{"formula": "SiClF3 adsorbed on Ni-terminated δ-Ni2Si(100) (axes b < a < c)", "xc": "rev-vdW-DF2", "shortest bond from adsorbate Cl to surface Ni [Å]": 2.39, "longest F-Si bond length within the adsorbate [Å]": 1.58, "Si-Cl bond length within the adsorbate [Å]": 2.04}
{"formula": "PCl3 on clean NiSi(010) (Pnma setting, b the shortest axis)", "case": "undissociated, 0.89 molecules/nm²", "xc": "rev-vdW-DF2", "remark": "may include a relaxation of the slab itself; the thin slab distorts; the surface is metastable, as it has a lower form; at best metastable, as a reacted form is lower in r2SCAN+rVV10", "shortest bond from adsorbate Cl to surface Ni [Å]": 2.26}